First-principles data

Calculations on Hg in 400 nm of Ga21In15N36, doped to 2e17 cm⁻³ with drift-diffusion with HSE06 capture coefficients and PBE+U band edges corrected to HSE06 yield an open-circuit voltage of 1.50 V.
With drift-diffusion with HSE06 capture coefficients and PBE+U band edges corrected to HSE06, we obtain for Sr in 400 nm of Ga19In17N36, doped to 1e17 cm⁻³ an open-circuit voltage of 1.18 V.
Calculations on Ca in a 250 nm thick Ga18In18N36 layer doped to 1 × 10¹⁷ cm⁻³ with drift-diffusion with HSE06 capture coefficients and PBE+U band edges corrected to HSE06 yield an open-circuit voltage of 1.21 V and a solar energy conversion efficiency of 8.07 %.